Task: estimate the MACE-MPA-0 (machine-learned potential) result for GaAlAs₂ (gallium aluminum arsenide) (space group R3m, #160) (-2.4% equibiaxial strain in (0001)).
Answer: energy relative to the unstrained cell 13.93 meV/atom and mean in-plane stress, positive in tension -4.069 GPa

Task: estimate the GFN1-xTB (tight binding) result for CSi₃ (space group P3m1, #156) (uniaxial strain ε = -1.2% along [0001]).
Answer: calculated band gap 0.00 eV

Task: estimate the PBE result for a 2D slab of TiVZrS₆ (titanium vanadium zirconium sulfide).
Answer: work function 5.71 eV

Q: What does PBE give for PrMnSb (praseodymium manganese antimonide) (space group Pnma, #62)?
A: The formation energy is -0.49 eV/atom.

Task: estimate the PBE result for CdZnW₂O₈ (cadmium zinc tungsten oxide) (space group P2, #3) (+0.8% equibiaxial strain in (100)) (remark: doubtful).
Answer: hole mass (harmonic mean over directions) 1.702 m_e

Q: What does PBE0 give for tetragonal caesium perrhenate (space group I4₁/amd, #141)?
A: The calculated band gap is 6.47 eV.

Task: estimate the PBE result for Rb₃CsCl₃I (space group Pm3̄m, #221) (uniaxial strain ε = +1% along [110]).
Answer: density 2.952 g/cm³, mean distance to the nearest neighbour 3.517 Å, shortest distance from Cl to its first shell of neighbours 3.517 Å, longest distance from Cl to its first shell of neighbours 3.528 Å and mean transverse strain -0.320 %

Q: What does LDA give for MoSnSe₄ (molybdenum tin selenide) (space group P6̄m2, #187) (remark: doubtful: it includes the strain energy of another functional's geometry)?
A: The formation energy is -0.29 eV/atom.

Task: estimate the r²SCAN result for In₃Ga₃Al₂As₈ (indium gallium aluminum arsenide) (space group P3m1, #156).
Answer: calculated band gap 0.21 eV

Task: estimate the PBEsol result for TiMoAlC (space group P-3m1) (+3% biaxial strain in the (0001) plane, other dimensions held).
Answer: lowest optical phonon at the zone centre (negative if imaginary) 88.66 cm⁻¹

Task: estimate the PET-OMAD-S (machine-learned potential) result for SiGe₇ (space group P3m1, #156).
Answer: formation energy 0.01 eV/atom

Q: What does PBEsol give for SrCaHfNbO₆ (space group I4̄, #82)?
A: The density of states within about 0.2 eV of the Fermi level is 0.269 states/eV per atom.

Task: estimate the PBE result for SrCaCd₂O₄ (strontium calcium cadmium oxide) (space group P4/mmm, #123).
Answer: density of states within about 0.2 eV of the Fermi level 0.090 states/eV per atom

Q: What does LDA give for YB6 (space group Pm-3m)?
A: The lowest optical phonon at the zone centre (negative if imaginary) is 110.4 cm⁻¹.

Task: estimate the r²SCAN result for SnGe₇ (tin germanide) (space group P3m1, #156) (remark: doubtful: it includes the strain energy of another functional's geometry).
Answer: formation energy 0.05 eV/atom

Task: estimate the PBE result for zinc-blende GaP (space group F-43m).
Answer: hole mass (harmonic mean over directions) 0.213 m_e
Measurements on it find a hole mass of 0.6 m_e (single value).